Simulation summary

1. ZnSiSb$_2$ in R3m, Ga$_{\mathrm{Zn}}$, 1 out of 7: r²SCAN+SOC (remark: doubtful: it includes the strain energy of another functional's geometry) energy of substitution -0.02 eV
2. CuZnAl4 in I422, Li substituting for Cu, 1 in 4: GGA-PBEsol (remark: doubtful: it includes the strain energy of another functional's geometry) energy of substitution 0.43 eV
3. Sn$_3$TiS$_7$Se, neutral Se$_{\mathrm{S}}$ (site 3 of 5) in a sheet, cell size N$_{atoms}$ = 36: SCAN electron affinity χ 5.97 eV
4. chalcopyrite copper indium sulfide, (110) surface plane, 3.9 Å thin film: MACE-MPA-0 (machine-learned potential) surface energy per unit area 0.34 J m-2
5. Sc$_2$GaAlO$_6$ (scandium gallium aluminum oxide) in R3, Sn$_{\mathrm{Ga}}$, 1 out of 4: optB86b-vdW (remark: doubtful: it includes the strain energy of another functional's geometry) energy of substitution 2.54 eV
6. In2GaAs2Sb in P3m1, Hg substituting for Ga, 1 in 4: r²SCAN+D4 (remark: doubtful: it includes the strain energy of another functional's geometry) energy of substitution 0.91 eV
7. MoSSe, Cl$_{\mathrm{Se}}$ in a sheet, 25% Cl substitution: TPSS (remark: doubtful) work function φ 4.07 eV
8. hexagonal lanthanum(III) oxide in P$\bar{3}$m1, neutral V$_{\mathrm{La}}$, cell size N$_{atoms}$ = 30: GGA-PBEsol total magnetization of the cell 3 Bohr magnetons, largest atomic spin magnetic moment 0.177 Bohr magnetons
9. Na4MgAu in I422, Cd substituting for Mg, 1 in 4: GGA-PBEsol unit cell dimension a 7.807 Å, c-axis lattice parameter 5.421 Å, mean dopant–neighbour distance over the 2 closest atoms 2.768 Å, ΔV$_{atom}$/V$_{atom}$ -0.633 %
10. GaAl$_6$P$_7$ (gallium aluminum phosphide) in Cm, Hg$_{\mathrm{Al}}$ (site 3 of 6), 1 out of 18: GGA-PBEsol energy of substitution 2.30 eV
11. InAl3 in P63/mmc, (0001) surface, 7.7 Å film: GGA-PBE work function φ 3.87 eV
12. Fe$_5$Rh$_2$Pd$_3$ intermetallic in P4/mmm: GGA-PBEsol calculated energy gap 0.00 eV